Calculated properties

GeVO$_4$ (I-4)
functional: r2SCAN+U
electron mass m* in the basal (ab) plane: 19 m_e
electron m* (∥ c): 5.4 m_e

Y$_4$SiAsTe$_2$ (P2/m)
functional: r2SCAN+rVV10
bandwidth of hyperbolic dispersion: 0.06 eV
mean interband ε″ (800–2500 nm): 1.9